Calculated properties

Si(100)-(2×1):H with H–Si–Si–H dimers, C atom (in C5H7NiO2; bonded to O and 2 C; one of 2 alike) of the adsorbed product of the step Si-H* + Ni(acac)2 → Si-Ni(acac)* + Hacac, at a coverage of 0.85/nm² by HSE06 ΔSCF on r²SCAN+rVV10 geometries (remark: not checked against measurements; the product may have lower forms; less sure, as electrons probably drifted into a level that the hole pulls down) => core-level C 1s binding-energy shift (relative to C bonded to O and 2 C in gaseous Ni(acac)2) -1.21 eV